Calculated properties

[r2SCAN+rVV10] F-terminated Si(100)-(2×1) (one F per dimer atom), etch step (*Si)2SnF2 + F2(g) → (*Si)SnF3 + *SiF (F2 breaking the Sn-Si back bond; once the site has reacted with 1 F2; Sn in place of the reacting Si atom), simulation box with 1.18 nm² in-plane area (remark: its k-points omit Γ, so the gap may be too wide): calculated HOMO–LUMO gap of the thin slab before the step, including surface states = 1.40 eV, calculated thin-slab band gap including surface states after the reaction step and removal of any gaseous product = 1.61 eV
[HSE06-D3(BJ)//r2SCAN+rVV10] noncrystalline SiO2 surface with 4.1 OH per 100 Å², etch step (*O)2Si(OH)2 + H2O(g) + H2O(g) → (*O)Si(OH)3 + *OH + H2O(g) (H2O breaking the Si-O back bond, with a second H2O as the proton's relay; once the site has reacted with 1 H2O), four-coordinate Si site, Si-O = 1.62/1.63/1.63/1.64 Å in the initial state, 1.63 Å bond dissociates, 1.45 nm² periodic cell (remark: one patch of a glass that a learned potential made; one site of one small amorphous model; the surface is metastable, as it has a lower form): calculated HOMO–LUMO gap of the thin slab before the step, including surface states = 7.13 eV, E_HOMO (slab, before reaction, vs. vacuum) = -8.86 eV, vacuum-referenced lowest unoccupied eigenvalue of the slab prior to the step = -1.73 eV, calculated thin-slab energy gap at the reaction saddle point, taking surface states into account = 6.76 eV, calculated thin-slab band gap including surface states after the reaction step and removal of any gaseous product = 7.25 eV, highest occupied energy level of the slab relative to vacuum after the reaction step and removal of any gaseous product = -8.81 eV